At the RPBE ΔSCF on r²SCAN+rVV10 geometries level, a surface W atom (bonded to 10 W, and to Cl and Sn of the adsorbate; 0.1 Å above the adsorbate-free surface's top heavy atom; one of 2 alike) beside reacted SnCl4 (split into Sn (on W) and 4 × Cl (on W)) on clean W(110) (surface coverage 0.88 nm⁻²) (remark: its lab check passed, but had no case like this; other products may be lower) shows a BE(W 4f7/2) relative to the Fermi edge with single-line experimental calibration of 31.23 eV and a XPS chemical shift of W 4f7/2 from the substrate component of -0.16 eV.